FeAlO(PO4) (P21/c), (010) surface, ending in O over AlO2, from the bulk band edges
functional: r2SCAN+U
electron affinity: 3.62 eV

LiSbF6 (R-3), (0001) facet, outermost layer a half layer of Li, subsurface 3 F, from the bulk band edges
functional: r²SCAN
electron affinity: 3.63 eV